Simulation summary

Within HSE06 ΔSCF, a Si atom (bonded to 3 O at 1.62 to 1.67 Å and 1 Si at 2.48 Å; 1.4 Å from the defect's centre; 4.4 Å into the amorphous SiO2 from the interface) at an O vacancy (charge 0; 5.4 Å into the amorphous SiO2 from the interface) in a stack of SiO2 on 4H-SiC(1-100) (remark: atoms' shifts narrowly missed their lab check; one small model of the interface; the frozen core made Si's shifts 12% too large in test molecules; includes this model's interface dipole) is found to have a core-level Si 2p binding-energy shift (relative to the mean line inside the 4H-SiC without the defect) of 1.90 eV.
Within LAK on r²SCAN geometries, CdTe (space group F-43m) doped with 4.5×10²⁰ cm⁻³ Na occupying 3.12% of the Cd sublattice (periodic dopant array, charge state q = 0, cell fixed to the undoped r2SCAN+rVV10 lattice, no SOC) (remark: the same calculation in HSE06 missed its lab check) is found to have a calculated change in the band gap (undoped host with as many holes in jellium) of 0.007 eV, a rise of the absorption edge (undoped host with as many holes in jellium) of 0.257 eV, an optical effective mass (undoped host with as many holes in jellium) of 0.622 m_e and a unscreened plasma energy (undoped host with as many holes in jellium) of 1.00 eV.
Within RPBE on r²SCAN geometries, tin impurity atoms dissolved in TiC (titanium carbide) in Fm-3m, No. 225 (chemical-potential range limited by precipitation of the pure elements or by vacancies forming spontaneously, without other compounds as competing phases) (remark: the same calculation in r2SCAN missed its lab check) is found to have an equilibrium activation energy of diffusion by C vacancies, from its most stable site (Ti-rich) of 3.34 eV and an equilibrium activation energy of diffusion by C vacancies, from its most stable site (C-rich) of 4.85 eV.
Within r²SCAN with HSE06 band edges, a Sr-for-Mg substitution in sellaite (MgF2) (Δμ_i = 0 for all elements, relative to the elemental phases) (remark: not converged with the cell's size; not checked against measurements) is found to have a formation energy with Fermi level in mid gap of 0.45 eV and a most stable charge with Fermi level in mid gap of 0.00 e.
the reaction HI* → H* + I* on Rh(111) precovered with 9.9 CO per nm² (1.01 nm² cell) was studied in rev-vdW-DF2 (remark: not checked against measurements; the layer rearranges into a higher form than its reference, and a lower one may exist), where its reaction energy (each species adsorbed separately) equals -0.98 eV.
Within HSE06 on r²SCAN geometries, a single Ir interstitial in bond-switching amorphous SiO2 of ordinary density (q = +3 e, Fermi level in mid-gap, arithmetic mean over the global-minimum sites of the cells) (remark: not checked against measurements; the glass is a bond-switching model) is found to have a solution energy (against a free Ir atom) of 4.34 eV.
The band of the Si-O stretch of OH bonded to Si (mixed with the torsion of OH bonded to Si; 2 modes per cell) at the reacting site after the step O-H* + Hf(NEtMe)4 → O-Hf(NEtMe)3* + HNEtMe on α-cristobalite SiO2(101) surface with 4.9 single silanol groups per nm² (1.6 nm² surface cell) was studied in rev-vdW-DF2 (remark: the product may have lower forms), where its mean length of the stretching bonds equals 1.618 Å.
Ca on Al's site next to N on O's site in alpha-Al2O3 in R-3c (charge +1, spin 1/2, about C1 symmetry, nucleus: O with 4 Al at 1.82 to 2.02 Å, 2.71 Å from the atom with the most spin) was studied in PBEsol on HSE06 geometries (remark: this charge is never the stable one), where its isotropic ¹⁷O hyperfine coupling a equals -3.80 MHz, its axial ¹⁷O hyperfine coupling b (A∥ = a + 2b) equals -4.28 MHz, its quadrupole coupling eQVzz/h of ¹⁷O equals 2.54 MHz and its net spin on the atom (in its Voronoi cell) equals 0.026 electrons.
Within HISS, hydrogen interstitial defect in a-In-Hf-O, In/Hf = 5/1 (number of atoms: 155, sample index: 2) (remark: a learned potential made the glass; the activation energy is too high, to judge by measurements on In-Ga-Zn oxides) is found to have a long-range migration barrier from the deepest site (charge +1) of 1.36 eV.
Gd on Ga's site in Ga3AlP4 in P-43m (an ordered alloy, with the pure elements as reservoirs) was studied in rev-vdW-DF2 with HSE06 band edges (remark: not converged with the cell's size; the guest's 4f shell is frozen; not checked against measurements), where its formation energy with Fermi level in mid gap equals 0.21 eV and its most stable charge with Fermi level in mid gap equals 0.00 e.
Within LDA on r²SCAN+rVV10 geometries, a shorted capacitor of polar (Pca21) HfO2 (001) between Pd(111) electrodes (8 cation planes thick, fcc Pd strained to fit the film, abrupt single-domain model, polarization counted from cubic fluorite) (remark: not checked against measurements; the electrode is strained by up to 5.3%; an electrode reconstructed) is found to have an out-of-plane electric field in the film (negative if it opposes the polarization) of 4.0 MV/cm.
The Sb–Sn complex (Sb_{Si}–Sn_{Ge}) in zinc-blende SiGe (an ordered alloy, charge +1, atom: Ge with 3 Si at 2.38 to 2.39 Å and 1 Sb at 2.60 Å, 2.6 Å from the defect) was studied in PBEsol ΔSCF on r²SCAN geometries (remark: such values missed their lab check; one k-point can split like atoms by about 0.3 eV), where its core-level Ge 2p binding-energy shift (relative to the perfect crystal) equals 0.47 eV.
Within DFT (LDA), Pca2₁ ZrO2 with 3.12% Al on cation sites and 1.56% Cl on anion sites (fully relaxed, single Zr31AlO63Cl SQS) is found to have a mean static permittivity (at fixed strain) of 24.9, a static permittivity along the long axis a (at fixed strain) of 20.8, a static permittivity along b (at fixed strain) of 26.8 and a static permittivity along the polar axis c (at fixed strain) of 27.0.
Within r²SCAN+rVV10, the reaction H2S → SH* + H* (dissociative adsorption) on bare GaAs(110) (1.35 nm² cell) (remark: this method missed its lab check on barriers) is found to have an activation barrier (from the adsorbed state) of 0.98 eV, a transition-state energy (relative to the separated reactants) of 0.12 eV and a reverse barrier of 1.07 eV.
initially bare monoclinic WO3(001), after replacing 5.5 O per nm² by 2 Br each (1.08 nm² cell) was studied in HSE06//r²SCAN+rVV10 (remark: a rebuilt layer, which a real surface needn't reach), where its shift of the vacuum level from the unmodified surface (against the potential deep in the slab) equals 0.12 eV.
gaseous Fe(cod) (name: (1,5-cyclooctadiene)iron) was studied in ωB97M-V without VV10//ωB97X-D3(BJ) (remark: spin-contaminated), where its dipole moment equals 1.39 D.
polar orthorhombic (Pca21) HfO2 with Al on 6.25% of the cation sites and Nb on 6.25% of the cation sites (clamped to the polar phase's (001) plane at 0% biaxial strain, in its own lowest orientation, one quasi-random Hf28Al2Nb2O64 cell) was studied in r²SCAN+rVV10, where its mean Bader charge of Al equals 2.60 e, its mean Bader charge of Hf equals 2.73 e, its mean Bader charge of Nb equals 2.88 e and its mean Bader charge of O equals -1.36 e.
Si on C's site next to vanadium (V, which isn't a vacancy) on Si's site in 4H-SiC in P63mc (in its lowest form at each charge) was studied in hybrid DFT (HSE06) (remark: not checked against measurements), where its change in formation energy at a hydrostatic volume change of -1.5% (charge +1, Fermi level at the valence band top) equals 323 meV, its change in formation energy at a hydrostatic volume change of +1.5% (charge +1, Fermi level at the valence band top) equals -316 meV, its change in formation energy at -2% biaxial strain in the (001) plane (charge +1, Fermi level at the valence band top) equals 1147 meV, its change in formation energy at +2% biaxial strain in the (001) plane (charge +1, Fermi level at the valence band top) equals -926 meV, its change in formation energy at -1% strain under uniaxial stress along [100] in the most favourable orientation (charge +1, Fermi level at the valence band top) equals 271 meV and its change in formation energy at +1% strain under uniaxial stress along [100] in the most favourable orientation (charge +1, Fermi level at the valence band top) equals -173 meV.
water-induced Si–Si bond scission in the SiH(SiH3)2-SiH3 cluster model of silicon in aqueous solution (adduct-free direct route in pure H₂O, 4 explicit waters in addition to the reactants) was studied in ωB97M-V/SMD//B3LYP-D4 (remark: this method missed its lab check), where its electronic energy of the reactant complex relative to the separated reactants equals -22.8 kJ/mol, its electronic energy of the transition state relative to the separated reactants (Si-O forms, Si-Si breaks and H transfer) equals 95.0 kJ/mol and its electronic energy of the product complex relative to the separated reactants equals -72.8 kJ/mol.
Within DFT (r2SCAN), a Ga atom (bonded to 4 O at 1.84 to 1.95 Å) in amorphous Ga-Zn oxide (Ga:Zn = 2:1) (defect-free, quenched sample 8) (remark: such values missed their lab check; a learned potential made the glass) is found to have a quadrupole coupling C_Q of ⁷¹Ga of 15.5 MHz and a field-gradient asymmetry η of 0.66.
Zr adatom on free-standing 1L 1H-MoSe2 with a MoSe6 nanopore (one Mo and all six Se bonded to it absent) was studied in r²SCAN+rVV10 (remark: not checked against measurements; the empty opening is metastable; a trap on the path costs more to leave; leaving the opening costs more), where its barrier to pass through the sheet from where it lands equals 0.00 eV.
Within hybrid DFT (HSE06), the Ta–Y complex (Ta_{Zr}–Y_{Zr}) in monoclinic ZrO2 (charge -1, spin 1/2, about C1 symmetry, nucleus: Zr with 7 O at 2.05 to 2.28 Å, 3.43 Å from the atom with the most spin) (remark: not checked against measurements) is found to have a quadrupole coupling eQVzz/h of ⁹¹Zr of -23.6 MHz and a field-gradient asymmetry η of 0.10.
Within HISS, a C-for-O substitution in MgO (magnesium oxide) in Fm-3m, No. 225 (overall spin moment 1 μB when the defect charge is +3, 2 μB when it is +2, metastable arrangement when it is +3) (remark: it has rearranged away from the named sites; one charge is never the lowest (negative U); such values missed their lab check) is found to have a relaxation energy (charge +3, from the geometry of charge +2) of 1.99 eV and a relaxation energy (charge +2, from the geometry of charge +3) of 2.65 eV.
Within r²SCAN+rVV10, a bilayer of WSiGeN4 (N-Ge-N-W-N-Si-N from the bottom) on WSi2N4 with its upper layer shifted 5/12 of the cell's long diagonal from AbBcBbA AbBcBbA stacking (sites lettered from the bottom, anions in capitals, strained to a common lattice, AbBcBbA BcCaCcB is at 1/3) (remark: not checked against measurements) is found to have an energy relative to AbBcBbA BcCaCcB stacking of 8.51 meV per unit cell, an interlayer spacing between the facing atomic planes of 2.952 Å and an electrostatic potential step (vacuum above minus below) of 639.6 mV.
The etch step (*Si)SnF3 → *SiF + SnF2(g) (SnF2 leaving; once the site has reacted with 2 F2; Sn in place of the reacting Si atom) on fluorine-passivated Si(100)-2×1 surface with one fluorine atom on each dimer atom (cell area 1.18 nm²) was studied in RPBE//r²SCAN+rVV10 (remark: r2SCAN+rVV10 missed its lab check on barriers; may include the relief of strain in an etched pit), where its reverse barrier (from the adsorbed products) equals 1.56 eV.
the reaction Al(CH3)F* → AlF* + CH3* on Pt(111) was studied in rev-vdW-DF2 (remark: this method puts whole depositions too far uphill; a bond is so stretched that an adsorbate may be little more than its pieces), where its reaction energy (each species adsorbed separately) equals -0.37 eV.
A Ga atom (neighbours O at 1.83, 1.83 and 1.84 Å; H at 1.67 Å; nearest metal Ga at 2.98 Å; 1.67 Å from the defect) at an O vacancy holding one H (charge +1; as H on metal; the missing O was bonded to 3 Ga; nearest metals Ga at 1.9 Å, Ga at 2.2 Å, Ga at 2.5 Å, Ga at 3.4 Å and Ga at 3.4 Å) in amorphous oxide of In and Ga in the atomic ratio 1:5 was studied in HSE06 on r²SCAN geometries (remark: such values missed their lab check; a learned potential made the glass; includes a lasting rearrangement of the glass; the sign means little, as η is near 1), where its quadrupole coupling C_Q of ⁷¹Ga equals 12.9 MHz and its field-gradient asymmetry η equals 0.86.
Within DD-PBE0 on HSE06 geometries, Al on Hf's site next to Al on Hf's site in HfZrO4 in Pc (polar orthorhombic phase, Hf and Zr in alternate (001) planes, charge -1, spin 1/2, about C1 symmetry, nucleus: O with 1 Al at 1.86 Å and 1 Zr at 2.22 Å, with the most spin) (remark: this charge is never the stable one) is found to have an isotropic ¹⁷O hyperfine coupling a of -42.9 MHz, an axial ¹⁷O hyperfine coupling b (A∥ = a + 2b) of -111 MHz, a quadrupole coupling eQVzz/h of ¹⁷O of -11.7 MHz and a net spin on the atom (in its Voronoi cell) of 0.712 electrons.
MgZnO2 (Pmc21) with Ce on 3.12% of the Zn sites (6.6×10²⁰ cm⁻³) (ordered alloy, periodic array of neutral dopants, at the undoped r2SCAN lattice, no spin-orbit coupling) was studied in TASK on r²SCAN geometries (remark: not checked against measurements), where its mean energy of the third-lowest majority-spin Ce f level in the conduction band (above the valence band edge) equals 5.07 eV, its bottom of the third-lowest majority-spin Ce f level in the conduction band (above the valence band edge) equals 4.72 eV, its top of the third-lowest majority-spin Ce f level in the conduction band (above the valence band edge) equals 5.55 eV, its filling of the third-lowest majority-spin Ce f level in the conduction band equals 0.0 % and its share on Ce of the third-lowest majority-spin Ce f level in the conduction band equals 88 %.
Within optB88-vdW on rev-vdW-DF2 geometries, an ordered monolayer of the carboxylic acid C13H26O2 (R-COOH → RCOO* + ½ H2, R = dodecyl) on unmodified niobium (110) (remark: this kind of calculation missed its lab check; at one density or more, a carboxylate has bent over, and binds through its carbon too) is found to have a packing density with the lowest energy per molecule (out of 3.72, 4.34 and 5.21) of 3.72 molecules/nm².
Within optB86b-vdW, a bilayer of WSiGeN4 (N-Ge-N-W-N-Si-N from the bottom) on MoSi2N4 in AbBcBbA BcCaCcB stacking (stacking listed bottom to top, anions in uppercase, layers strained to a common in-plane lattice constant) (remark: not checked against measurements) is found to have a calculated band gap of 1.42 eV.
Within r²SCAN+rVV10, a free-standing (0001) film of 7 cation layers cut from wurtzite (P63mc) AlN (2×2 cell, with 3 × (OH⁻ added on the positive face and H⁺ added on the negative face), doped with 1 Y for Al per 33 Å² cell, dopants in the outermost cation layer at the polarization's positive face) (remark: this method missed its lab check; includes a lasting rearrangement of the host) is found to have a segregation energy from the film's middle (negative if favorable) of -3.795 eV per Y.